{"formula": "Hf0.5Zr0.5O2 (polar orthorhombic Pca2₁) doped with Mg on 3.12% of the cation sublattice and charge-balanced by vacancies on 1.56% of O sites", "case": "(111) film at 0% biaxial strain, one quasi-random Zr16Hf15MgO63 cell", "xc": "r²SCAN+rVV10", "mean BEC of Mg [e]": 2.26, "mean BEC of Hf [e]": 5.21, "mean BEC of Zr [e]": 5.30, "mean BEC of O [e]": -2.62}